Simulation summary

At the r2SCAN+rVV10 level, the reaction Si2H6 → SiH2(SiH3)* + H* on a-HfO2 with an OH site density of 6.7 sites/nm² (1.19 nm² supercell) (remark: this method missed its lab check on barriers; a lower path may exist; one patch of a glass that a learned potential made; other bonds change too; the saddle may be that of another motion) shows an activation barrier relative to the adsorbed state of 0.89 eV and a TS energy relative to separated reactants of 0.28 eV.
At the transition-state theory on r2SCAN+rVV10 level, tetrakis(dimethylamido)hafnium adsorbed on a full inhibitor layer of 1-hexene (bound by BuCHCH2 → C6H11* + ½ H2; 3.4 per nm²) on bare W(110) slab (1.48 nm² supercell) (remark: not checked against measurements; with estimated vibrations) shows an activation energy for molecular desorption from the Arrhenius equation at 250 °C of 0.77 eV, a log₁₀ of the Arrhenius prefactor for desorption of the intact molecule, in s⁻¹, at 250 °C of 19.1, a log10(k_des/s⁻¹) for molecular desorption at 150 °C of 9.9, a log10(k_des/s⁻¹) for molecular desorption at 250 °C of 11.7 and a log10(k_des/s⁻¹) for molecular desorption at 350 °C of 12.9.
According to transition-state theory on rev-vdW-DF2//r2SCAN+rVV10, TiBr4 adsorbed on a full inhibitor layer of butanethiol (bound by BuSH → C4H9S* + ½ H2; 6.1 per nm²), less one molecule per cell, on bare Cu(111) slab (1.48 nm² supercell) (remark: not checked against measurements; with estimated vibrations) has an activation energy for molecular desorption from the Arrhenius equation at 400 °C of 0.57 eV, a log10(k_des/s⁻¹) for molecular desorption at 250 °C of 11.3 and a log10(k_des/s⁻¹) for molecular desorption at 400 °C of 12.5.
At the r2SCAN+rVV10 level, the reaction C8H17S* → C8H16 + SH* at a full inhibitor layer of 1-octanethiol (bound by OctSH → C8H17S* + ½ H2; 5.7 per nm²) on bare Ru(0001) (1.57 nm² cell) (remark: this method missed its lab check on layers' densities and losses) shows a reaction barrier of 1.63 eV, an energy change of reaction, with the products still adsorbed of 1.22 eV, an energy of reaction to the separated products of 2.44 eV and a byproduct desorption energy, E_des of 1.21 eV.
At the r2SCAN+rVV10 level, the reaction Mo(CO)6 → Mo(CO)5* + CO* at a full inhibitor layer of pivalic acid (bound by tBuCOOH → C5H9O2* + ½ H2; 3.9 per nm²), less one molecule per cell, on TiN (100), bare (1.78 nm² supercell) shows a Mo–C distance between the reacting atoms in the transition state of 2.42 angstrom and a C–Ti distance between the reacting atoms in the transition state of 3.30 angstrom.
According to r2SCAN+rVV10, tetrakis(dimethylamido)hafnium adsorbed on a full inhibitor layer of octylphosphonic acid (bound by OctPO3H2 + OH* → PC8H18O3* + H2O; 4.1 per nm²), less one molecule per cell, on a-SiO2 with an OH site density of 4.1 sites/nm² (1.45 nm² supercell) (remark: one patch of a glass that a learned potential made; the reference layer relaxed to a lower form; the slab has a lower form) has a closest N···H contact, N of the molecule to H of an inhibitor of 2.53 angstrom, a precursor Hf height relative to the top of the undisturbed layer (highest heavy atom) of 1.2 angstrom and a Bader charge of the adsorbate of 0.02 e.
According to transition-state theory on rev-vdW-DF2//r2SCAN+rVV10, the reaction Mo(PhEt)2 → Mo(PhEt)* + PhEt (Mo(PhEt)2 = bis(ethylbenzene)molybdenum) on β-Si3N4(0001) surface with OH and NH densities of 6.0 and 6.0 nm⁻², respectively (A = 1.50 nm², P = 10 Pa) (remark: this method missed its lab check on sticking probabilities; a higher saddle may lie on the way; a lower path may exist; an upper limit; the slab has a lower form; with estimated vibrations) has an Ea(from adsorbed state, 250 °C) in the Arrhenius rate law of 2.24 eV, a log10(k/s⁻¹) from the adsorbed state at 250 °C of -8.7 and a log10 of the reaction probability per impingement at T = 250 °C of -20.5.